DFT results

Compound & Space group & Functional & Result \\
\hline
CoPtSnU$_2$ & Pmc2$_1$, No. 26 & GGA-PBEsol & avg. distance from Pt to its 9 NNs 2.890 Å \\
Al$_6$AuHf$_2$Ni$_2$Pt$_3$Zr$_4$ & Cm, No. 8 & r²SCAN & avg. distance from Pt to its 9 NNs 2.772 Å; avg. distance from Au to its 9 NNs 2.811 Å \\